Computed values

compound; symmetry; system; method; remark; result
zinc-blende InAs; -; +2.25% (110) biaxial strain; r²SCAN; -; minimum optical phonon frequency ω_min at the Γ point (imaginary modes negative) 197.9 cm^-1
Si-XII; -; -0.5% uniaxial strain parallel to [0001]; SCC-DFTB (tight binding); -; minimum optical phonon frequency ω_min at the Γ point (imaginary modes negative) 133.7 cm^-1
InSbSe2Te; R3m, No. 160; -; PBE+D3(BJ); -; minimum optical phonon frequency ω_min at the Γ point (imaginary modes negative) 47.79 cm^-1
TiCuAl; I4mm, No. 107; -; PBEsol; -; minimum optical phonon frequency ω_min at the Γ point (imaginary modes negative) 187.4 cm^-1
Hf3ZrO8; P2/m, No. 10; -; MACE-MPA-0 (machine-learned potential); -; minimum optical phonon frequency ω_min at the Γ point (imaginary modes negative) 79.15 cm^-1
ScBiAl2O6; R32, No. 155; -; MACE-MPA-0 (machine-learned potential); -; minimum optical phonon frequency ω_min at the Γ point (imaginary modes negative) -217.5 cm^-1
ZnSiN2; R3m, No. 160; -1.5% uniaxial strain parallel to [11-20]; PET-OMAD-S (machine-learned potential); -; minimum optical phonon frequency ω_min at the Γ point (imaginary modes negative) 146.0 cm^-1
alpha-Ti; -; -; PBE; -; minimum optical phonon frequency ω_min at the Γ point (imaginary modes negative) 132.2 cm^-1
InAlPSb; R3m, No. 160; -; PBEsol; -; minimum optical phonon frequency ω_min at the Γ point (imaginary modes negative) 49.80 cm^-1
Nb2Mo4IrPt; Pm; -; PET-OMAD-S (machine-learned potential); -; minimum optical phonon frequency ω_min at the Γ point (imaginary modes negative) 87.04 cm^-1
TaAs; I4_1md, No. 109; -; PBE; -; minimum optical phonon frequency ω_min at the Γ point (imaginary modes negative) 120.2 cm^-1
Mg2CdZnSe4; Pm, No. 6; +1% uniaxial strain parallel to [100]; PBE; -; minimum optical phonon frequency ω_min at the Γ point (imaginary modes negative) 42.49 cm^-1
NiCuSnBi; Pmm2, No. 25; -; PET-OMat-S (machine-learned potential); -; minimum optical phonon frequency ω_min at the Γ point (imaginary modes negative) 50.52 cm^-1
Na2InScF6; Fm-3m, No. 225; -; PBEsol; -; minimum optical phonon frequency ω_min at the Γ point (imaginary modes negative) -124.2 cm^-1
MgZn3S4; P3m1, No. 156; -; PBEsol; -; minimum optical phonon frequency ω_min at the Γ point (imaginary modes negative) 50.63 cm^-1
Li2MgPb; Fm-3m; on the lattice of Li2CdPb; LDA; -; minimum optical phonon frequency ω_min at the Γ point (imaginary modes negative) 146.6 cm^-1
B2 ScRu; -; under biaxial strain of +3% in the (111) plane, other dimensions fixed; LDA; -; minimum optical phonon frequency ω_min at the Γ point (imaginary modes negative) 197.2 cm^-1
BaSrNb2O6; Fm-3m, No. 225; -; LDA; -; minimum optical phonon frequency ω_min at the Γ point (imaginary modes negative) 68.89 cm^-1
LiCuS; P6_3/mmc, No. 194; +1% (0001) biaxial strain; r²SCAN; -; minimum optical phonon frequency ω_min at the Γ point (imaginary modes negative) 48.80 cm^-1
Hf2Au; I4/mmm, No. 139; +3% (001) biaxial strain; PET-OMat-S (machine-learned potential); -; minimum optical phonon frequency ω_min at the Γ point (imaginary modes negative) 78.72 cm^-1
B2 HfRu; -; -2% (110) biaxial strain; PBEsol; -; minimum optical phonon frequency ω_min at the Γ point (imaginary modes negative) 170.1 cm^-1
zinc-blende InP; F-43m; +2.4% shear strain between [110] and [001]; PBEsol; -; minimum optical phonon frequency ω_min at the Γ point (imaginary modes negative) 296.5 cm^-1
antifluorite Na2S; -; -0.5% (001) biaxial strain; PBE; -; "minimum optical phonon frequency ω_min at the Γ point (imaginary modes negative) 182.5 cm^-1; average ε∞ 3.483; static refractive index n(0) averaged over directions 1.866; birefringence (ne − no) 0.000"
hexagonal close-packed Rh; -; +1.6% uniaxial strain parallel to [11-20]; MEAM (force field); -; minimum optical phonon frequency ω_min at the Γ point (imaginary modes negative) 171.6 cm^-1
Ba2Ir2N3F3; Fmm2, No. 42; -; SevenNet-l3i5 (machine-learned potential); doubtful: it relaxed to a cell whose proportions differ from the given one's by over 8%; minimum optical phonon frequency ω_min at the Γ point (imaginary modes negative) -32.05 cm^-1
CaF2-type CoSi2; -; -; GFN1-xTB (tight binding); -; minimum optical phonon frequency ω_min at the Γ point (imaginary modes negative) 309.0 cm^-1
BaSi2; P6/mmm, No. 191; at p = 2 GPa; RPBE; -; minimum optical phonon frequency ω_min at the Γ point (imaginary modes negative) -63.36 cm^-1
Ta5VN6; Cm, No. 8; -; PET-OMAD-S (machine-learned potential); -; minimum optical phonon frequency ω_min at the Γ point (imaginary modes negative) 153.5 cm^-1
MoSiC2; P3m1; +1.6% biaxial strain in the (0001) plane; PET-OMat-S (machine-learned potential); -; minimum optical phonon frequency ω_min at the Γ point (imaginary modes negative) 130.9 cm^-1
AlGaN2; P3m1, No. 156; under biaxial strain of -3% in the (11-20) plane, other dimensions fixed; r²SCAN; -; minimum optical phonon frequency ω_min at the Γ point (imaginary modes negative) 187.0 cm^-1
wurtzite GaSb; P6_3mc, No. 186; +2.4% uniaxial strain parallel to [11-20]; SevenNet-l3i5 (machine-learned potential); -; minimum optical phonon frequency ω_min at the Γ point (imaginary modes negative) 42.83 cm^-1
InGaAs2; P-4m2; on the lattice of InGaP2; PBE+D3(BJ); -; minimum optical phonon frequency ω_min at the Γ point (imaginary modes negative) 27.76 cm^-1